Simulation summary

Calculations on a bilayer of GaSe-type GaInSe2 (Se-Ga-In-Se from the bottom) on SnSe2 in AbC BccB stacking (sites lettered from the bottom, anions in capitals, strained to a common lattice) with optB86b-vdW (remark: not checked against measurements; sensitive to the choice of valence shells) yield an energy relative to AbC AbbA stacking of 9.69 meV per unit cell and an interlayer spacing d (between the facing atomic planes) of 3.095 Å.
Calculations on a parallel bilayer of GaSe-type AlSe on HfSe2 with its upper layer shifted 5/12 of the cell's long diagonal from AbC CaaC stacking (sites lettered from the bottom, anions in capitals, strained to a common lattice, AbC AbbA is at 1/3) with r2SCAN+rVV10 (remark: not checked against measurements) yield an energy relative to AbC AbbA stacking of 9.62 meV per unit cell, an interlayer spacing d (between the facing atomic planes) of 3.288 Å and a Δφ (electrostatic potential in vacuum, above minus below) of 87.1 mV.
With r2SCAN+rVV10, we obtain for a bilayer of GaSe-type GaInS2 (S-Ga-In-S from the bottom) on ZrS2 with its upper layer shifted 5/6 of the cell's long diagonal from AbC CaaC stacking (sites lettered from the bottom, anions in capitals, strained to a common lattice, AbC AbbA is at 1/3) (remark: not checked against measurements) an energy relative to AbC AbbA stacking of 49.13 meV per unit cell, an interlayer spacing d (between the facing atomic planes) of 3.435 Å and a Δφ (electrostatic potential in vacuum, above minus below) of -336.5 mV.
With HSE06-D3(BJ) on r2SCAN+rVV10 geometries, we obtain for a bilayer of GaSe-type Ga2SSe (S-Ga-Ga-Se from the bottom) on HfS2 in AbC CaaC stacking (sites lettered from the bottom, anions in capitals, strained to a common lattice) (remark: not checked against measurements; sensitive to the layer spacing, which this method didn't relax) an energy relative to AbC AbbA stacking of 105.81 meV per unit cell.
Calculations on a parallel bilayer of GaSe-type AlSe on SnS$_2$ in AbC BccB stacking (sites lettered from the bottom, anions in capitals, strained to a common lattice) with DFT-LDA (remark: not checked against measurements) yield an energy relative to AbC AbbA stacking of 1.08 meV per unit cell, an interlayer spacing d (between the facing atomic planes) of 2.988 Å, a Δφ (electrostatic potential in vacuum, above minus below) of 153.0 mV, an interlayer shear mode frequency in the rigid-layer approximation of 18.1 cm⁻¹ and a layer-breathing mode (LBM) frequency for rigid layers of 33.2 cm⁻¹.